B11 TiAg, +2.4% strain along the [110] axis, no transverse cell relaxation
functional: BEEF-vdW
remark: without LO-TO splitting
ω_max(Γ): 287 1/cm

K₂PtSe₂ [Immm, no. 71]
functional: LAK
V/N: 27.6 Å^3/atom

InAl₂N₃ [Imm2, no. 44], ε_biax = +3.6% in the (001) plane, all other strains zero
functional: hybrid DFT (HSE06)
calculated band gap Eg: 2.65 eV

Sc2InN3 [P2/m]
functional: DFT-PBEsol
theoretical density: 5.848 g/cm³
average nearest-neighbor distance: 2.248 Å
lattice parameter a: 5.565 Å
unit-cell edge length b: 3.209 Å
length of lattice vector c: 7.847 Å
β angle of the conventional unit cell: 90.54 degrees

CoGe₄ [Ccce, no. 68]
functional: MACE-MPA-0 (machine-learned potential)
remark: doubtful
formation energy per atom: -0.05 eV per atom

TaNbW₃ [I4mm, no. 107]
functional: DFT-PBEsol
ρλ perpendicular to the c-axis: 7.392 10⁻¹⁶ Ω m²
(ρλ)_c: 10.59 10⁻¹⁶ Ω m²
Voigt-Reuss-Hill Poisson ratio ν_VRH: 0.320
longitudinal acoustic velocity (polycrystalline average): 4.981 km/s
isotropic aggregate VS: 2.561 km/s
Debye temperature from elastic constants: 336.6 K

Zr₂CoSi₂ [C2/m, no. 12]
functional: DFT (r2SCAN)
remark: without LO-TO splitting
ω_max(Γ): 421 1/cm

GeHf2Te3 [P-3m1]
functional: DFT-PBEsol
theoretical density: 9.253 g/cm³
average nearest-neighbor distance: 2.921 Å
lattice parameter a: 3.654 Å
length of lattice vector c: 12.61 Å
average nearest-neighbor distance at the 6-coordinate Hf site: 2.883 Å

ordered Cd₀.₈Mg₀.₂S [I4̄m2, no. 119]
functional: DFT (r2SCAN)
formation energy per atom: -0.99 eV per atom

LaBiIn₂O₆ [Imm2, no. 44]
functional: DFT-PBEsol
average electron effective mass: 0.91 m0

PdTl₂F₆ [Fm3̄m, no. 225]
functional: hybrid DFT (HSE06)
V/N: 18.9 Å^3/atom

Sc₂InGa₃N₆ [P3̄m1, no. 164]
functional: DFT (r2SCAN)
remark: without LO-TO splitting
ω_max(Γ): 681 1/cm